Computed values

| compound | symmetry | case | theory | remark | result | measured |
|---|---|---|---|---|---|---|
| RbBaBr₃ | Pmmn | - | PBEsol+D3(BJ) | without LO-TO splitting | highest phonon wavenumber at q = 0 (without LO–TO splitting) 152 1/cm | - |
| Fe₄Pd₄Ni₅(100) surface | I4/m | t_film = 14.0 Å | r2SCAN | - | DOS within ~0.2 eV of EF 0.667 states/eV per atom; DOS spin polarization near EF -62.10 %; maximum site-projected spin moment 3.334 Bohr magnetons | - |
| Y₃Ni₂Si₂(100) surface | Immm | t_film = 8.0 Å | r2SCAN | - | specific surface energy 1.60 J/m^2 | - |
| WCo4Al | P-3m1 | - | PBEsol | - | cell volume per atom 11.5 Å^3/atom | - |
| D03 Cu₃Al | - | palladium atom occupying an aluminum lattice site (Pd_{Al}), with 12.5% palladium | optB88-vdW | - | DOS within ~0.4 eV of EF 0.272 states/eV per atom | - |
| In₄SiS₄ | Cc | oxygen atom occupying a sulfur lattice site (O_{S}) (site 3 of 4), 1/16 substitution | HSE06 | - | theoretical largest energy gap near the Fermi level 0.642 eV; theoretical highest occupied to lowest unoccupied eigenvalue gap 0.642 eV | - |
| RbH₄VO₂F₄ | C2/c | neutral oxygen-site vacancy (v_{O}), supercell of 24 atoms | sX-LDA | doubtful | theoretical largest energy gap near the Fermi level 4.548 eV | - |
| TiNbO₄(110) surface | I4₁md | t_film = 9.4 Å | SevenNet-l3i5 (machine-learned potential) | - | specific surface energy 0.75 J/m^2 | - |
| In2Se5 | I4/m | - | PET-MAD-S 1.6 (machine-learned potential) | - | lowest ω_opt(Γ) (< 0 if imaginary) 46.86 1/cm | - |
| Ce₂Pd₂In(100) surface | P4/mbm | t_film = 7.7 Å | PBEsol | - | workfunction 2.97 eV | - |
| Ca₂RhIn₃ | R3̄m | neutral indium on the rhodium site (In_{Rh}), vs. pure elements, 24 atoms/cell | HSE06 | doubtful: it includes the strain energy of another functional's geometry | formation enthalpy 0.84 eV | - |
| Co₂HfSi₂ | I4/mmm | indium atom occupying a silicon lattice site (In_{Si}), 1/10 substitution | r2SCAN+SOC | - | DOS within ~0.4 eV of EF 0.508 states/eV per atom | - |
| La₂Pt₄InSi₃ | P4̄m2 | neutral silicon-site vacancy (V_{Si}) (4-fold site), supercell of 30 atoms | HSE06 | - | DOS within ~0.4 eV of EF 0.455 states/eV per atom | - |
| ordered PbSe₀.₇₅Te₀.₂₅ | Fmmm | - | HSEsol | - | theoretical band gap 0.60 eV | - |
| La2ZnPtO6 | C2/m | Ga substituting for Zn, 1 in 4 | PET-OMat-S (machine-learned potential) | - | substitution energy -0.52 eV | - |
| TaSn₃S₈ | P3̄m1 | neutral tin-site vacancy (V_{Sn}) (site 2 of 2), vs. pure elements, 36 atoms/cell | HSE06+D3(BJ) | doubtful: it includes the strain energy of another functional's geometry | formation enthalpy 8.06 eV | - |
| RuIr₃ | Pm3̄m | - | r2SCAN | - | unit cell dimension a 3.828 Å | - |
| VMoP2 | P-3m1 | (10-10) surface, 8.1 Å film | MS1 | - | theoretical band gap 0.00 eV | - |
| Sc₃SiSe₂(010) surface | C2/c | t_film = 11.4 Å | TM | - | workfunction 3.80 eV | - |
| K2NaSbCl6 | R3 | Sr substituting for K (site 2 of 2), 1 in 8 | r2SCAN+D3(BJ)-ATM | doubtful: a missing or small moment may come from starting with too little spin, or none | theoretical largest energy gap near the Fermi level 3.516 eV; theoretical highest occupied to lowest unoccupied eigenvalue gap 0.000 eV | - |
| ordered Sr₀.₅Ca₀.₅Ga(110) surface | Amm2 | t_film = 9.1 Å | HSE06 | - | workfunction 3.02 eV | - |
| Zr₂Ti₄MoN₇ | C2/m | - | LDA | - | DOS within ~0.4 eV of EF 0.437 states/eV per atom | - |
| Mo₇Cr | R3̄m | - | PBEsol | - | DOS within ~0.4 eV of EF 0.744 states/eV per atom | - |
| CoS2 | Pa-3 | - | PBEsol | - | DOS within ~0.4 eV of EF 0.604 states/eV per atom; DOS spin polarization near EF 16.28 %; maximum site-projected spin moment 0.718 Bohr magnetons | ordered moment = 0.882 μB (pyrite type, single crystal, for Co, 20 K, unpolarised neutron diffraction) |
| Ti2TaAl9 | C2/m | (100) surface, 20.5 Å film | HSE06 | - | workfunction 4.28 eV | - |
| WN2 | P6422 | (10-11) surface, 11.9 Å film | PBEsol | - | IP 4.96 eV | - |
| BaSr₂Fe₂O₆ | I4/mmm | - | PBEsol | not the ground state | bulk elastic modulus 95 GPa | - |
| In₅AlP₅Sb | P3m1 | neutral phosphorus on the indium site (P_{In}) (site 1 of 5), supercell of 48 atoms | LDA | - | theoretical highest occupied to lowest unoccupied eigenvalue gap 0.000 eV | - |
| PbCdSeTe | P1 | neutral lead on the selenium site (Pb_{Se}) (next to 1 Cd and 2 Pb), vs. pure elements, 36 atoms/cell | HSE06 | doubtful: it includes the strain energy of another functional's geometry | formation enthalpy 2.13 eV | - |
| Yb₂Co₃NiSi₄ | C222 | - | PBEsol | doubtful | DOS within ~0.4 eV of EF 2.295 states/eV per atom | - |
| KTaO₃ | C2/m | - | vdW-DF-cx+U+SOC | - | theoretical largest energy gap near the Fermi level 3.585 eV; theoretical highest occupied to lowest unoccupied eigenvalue gap 3.585 eV | KTaO3 (cubic perovskite, Pm-3m): band gap = 3.57 eV (electroreflectance) |
| Ba₂Rh(112̄0) surface | P3̄m1 | t_film = 11.1 Å | LDA | - | workfunction 1.08 eV | - |